Computed values

1. alpha-quartz SiO2 (P3221), +1% biaxial strain in the (0001) plane: PBEsol+D3(BJ)-ATM calculated E_g 5.76 eV; vs lab value: unstrained SiO2 (quartz, P3121): band gap = 9.0 eV (approximate)
2. K₂LiBiCl₆ (P4/mmm, tetragonal): HSE06@PBE calculated E_g 2.03 eV